Simulation summary

With r2SCAN+rVV10, we obtain for 2H-NbS2 [P63/mmc] a D(E) averaged from about 0.2 eV below to about 0.2 eV above EF of 0.881 states/eV per atom.
With HSE12s, we obtain for Sc3Cu2Hg [P4/mmm] a D(E) averaged from about 0.2 eV below to about 0.2 eV above EF of 0.491 states/eV per atom.
With BLYP, we obtain for WCo5 [Cmmm] (+2.4% biaxial strain in the (001) plane) a D(E) averaged from about 0.2 eV below to about 0.2 eV above EF of 1.220 states/eV per atom, a spin polarization near EF of -31.79 % and a largest single-site spin moment (m_max) of 1.174 μB.
With HSE06 hybrid DFT, we obtain for MgIr2CoC [P4/mmm] (remark: doubtful: the run may have ended in a false, metastable or unconverged electronic or spin state) a D(E) averaged from about 0.2 eV below to about 0.2 eV above EF of 0.186 states/eV per atom, a spin polarization near EF of -35.26 %, a C11 of 515.9 GPa, a C12 of 181.7 GPa, a C13 of 90.67 GPa and a C33 of 308.6 GPa.
With optB88-vdW, we obtain for tetragonal C1 N1 Ti1 Zr1 [P4/mmm, No. 123] a D(E) averaged from about 0.2 eV below to about 0.2 eV above EF of 0.312 states/eV per atom and a Fermi velocity averaged over the Fermi surface of 6.414 10⁵ m/s.
Calculations on Ni4Re [I4/m] with DFT (PBEsol) yield a D(E) averaged from about 0.2 eV below to about 0.2 eV above EF of 0.692 states/eV per atom.
Calculations on orthorhombic Ba1 Ir1 O2 [Cmcm, No. 63] (+2% biaxial strain parallel to (010), zero out-of-plane strain) with HSE12s yield a D(E) averaged from about 0.2 eV below to about 0.2 eV above EF of 0.373 states/eV per atom and a ⟨σ∥⟩ (tension positive) of 3.920 GPa.
With optPBE-vdW, we obtain for tetragonal B2 Ce2 Pd1 Rh5 [I4/mmm, No. 139] a D(E) averaged from about 0.2 eV below to about 0.2 eV above EF of 1.450 states/eV per atom, a spin polarization near EF of 89.62 % and a largest single-site spin moment (m_max) of 0.542 μB.
With N12, we obtain for monoclinic Ba1 Hg4 Sb2 [C2/m, No. 12] a D(E) averaged from about 0.2 eV below to about 0.2 eV above EF of 0.399 states/eV per atom.
With vdW-DF3-opt2, we obtain for tetragonal S1 Zr1 [P4/nmm, No. 129] (+3% biaxial strain parallel to (110), zero out-of-plane strain) a D(E) averaged from about 0.2 eV below to about 0.2 eV above EF of 0.734 states/eV per atom, a Fermi velocity averaged over the Fermi surface of 4.439 10⁵ m/s, an E(ε) − E(0) of 28.65 meV per atom and a ⟨σ∥⟩ (tension positive) of 8.018 GPa.
With TM, we obtain for monoclinic Co1 Fe2 Mn3 [Pm, No. 6] a D(E) averaged from about 0.2 eV below to about 0.2 eV above EF of 1.227 states/eV per atom, a spin polarization near EF of 37.28 % and a largest single-site spin moment (m_max) of 2.130 μB.
Calculations on tetragonal B1 Cu2 Rh4 Sc2 [I4/mmm, No. 139] with DFT (PBEsol) yield a D(E) averaged from about 0.2 eV below to about 0.2 eV above EF of 0.288 states/eV per atom, a modulus of rigidity (Hill average) of 72.39 GPa, an isotropic Young's modulus in the Voigt–Reuss–Hill (VRH) scheme of 192.8 GPa, a C11 of 338.4 GPa, a C12 of 100.6 GPa and a C13 of 145.6 GPa.
Calculations on cubic Ca1 Cd1 [Fd3̄m, No. 227] with DFT-LDA yield a D(E) averaged from about 0.2 eV below to about 0.2 eV above EF of 0.124 states/eV per atom and an energy per atom referenced to the Pnma structure of -7.76 meV per atom.
Calculations on rhombohedral Br6 Ti1 Tl1 [R3̄, No. 148] (cell parameters taken from TiInBr₆) with optB88-vdW yield a D(E) averaged from about 0.2 eV below to about 0.2 eV above EF of 0.493 states/eV per atom.
Calculations on orthorhombic Mg1 Pb2 Se4 Zn1 [Pmmm, No. 47] (cell parameters taken from Pb₂CdZnSe₄) with HSE06 hybrid DFT yield a D(E) averaged from about 0.2 eV below to about 0.2 eV above EF of 0.081 states/eV per atom.
With r2SCAN meta-GGA, we obtain for LuHgSn2 [P4/nmm] (on the lattice of LuGaSn2) (remark: doubtful) a D(E) averaged from about 0.2 eV below to about 0.2 eV above EF of 0.372 states/eV per atom.